Calculated properties

Calculations on Ca₂Pd₂Cu (Immm) with r2SCAN meta-GGA yield a states at the Fermi level per eV per atom of its element (Ca 3d) of 0.22, a states at the Fermi level per eV per atom of its element (Pd 4d) of 0.11 and a states at the Fermi level per eV per atom of its element (Cu 3d) of 0.091.
With r2SCAN meta-GGA, we obtain for Mn₄FeNi₁₅ (P4/mmm) a states at the Fermi level per eV per atom of its element (Mn 3d) of 0.16, a states at the Fermi level per eV per atom of its element (Fe 3d) of 0.14 and a states at the Fermi level per eV per atom of its element (Ni 3d) of 0.39.
Calculations on V₁₂AlSn₂Sb (Pmmm) with r2SCAN meta-GGA yield a states at the Fermi level per eV per atom of its element (V 3d) of 1.33, a states at the Fermi level per eV per atom of its element (Al 3p) of 0.22, a states at the Fermi level per eV per atom of its element (Sn 5s) of 0.011, a states at the Fermi level per eV per atom of its element (Sn 5p) of 0.14, a states at the Fermi level per eV per atom of its element (Sb 5s) of 0.012 and a states at the Fermi level per eV per atom of its element (Sb 5p) of 0.079.
Calculations on Y₂Ni₂Ga (C2/c) with r2SCAN meta-GGA yield a states at the Fermi level per eV per atom of its element (Y 4d) of 0.76, a states at the Fermi level per eV per atom of its element (Ni 3d) of 0.49, a states at the Fermi level per eV per atom of its element (Ga 4s) of 0.030 and a states at the Fermi level per eV per atom of its element (Ga 4p) of 0.64.
Calculations on Ni₅CuGa₆ (Cmmm) with r2SCAN meta-GGA yield a states at the Fermi level per eV per atom of its element (Ni 3d) of 0.43, a states at the Fermi level per eV per atom of its element (Cu 3d) of 0.078, a states at the Fermi level per eV per atom of its element (Ga 4s) of 0.048 and a states at the Fermi level per eV per atom of its element (Ga 4p) of 0.22.
Calculations on BaIrAgGe (P4/nmm) with r2SCAN meta-GGA yield a states at the Fermi level per eV per atom of its element (Ba 5d) of 0.63, a states at the Fermi level per eV per atom of its element (Ir 5d) of 0.27, a states at the Fermi level per eV per atom of its element (Ag 4d) of 0.027, a states at the Fermi level per eV per atom of its element (Ge 4s) of 0.040 and a states at the Fermi level per eV per atom of its element (Ge 4p) of 0.22.
With r2SCAN meta-GGA, we obtain for zircon-type EuCrO₄ a states at the Fermi level per eV per atom of its element (Eu 5d) of 0.061, a states at the Fermi level per eV per atom of its element (Eu 4f) of 2.35, a states at the Fermi level per eV per atom of its element (Cr 3d) of 0.60 and a states at the Fermi level per eV per atom of its element (O 2p) of 0.10.
Calculations on Fe₃Sn₂S₂ (R3̄m) with r2SCAN meta-GGA yield a states at the Fermi level per eV per atom of its element (Fe 3d) of 0.73, a states at the Fermi level per eV per atom of its element (Sn 5s) of 0.024, a states at the Fermi level per eV per atom of its element (Sn 5p) of 0.21 and a states at the Fermi level per eV per atom of its element (S 3p) of 0.15.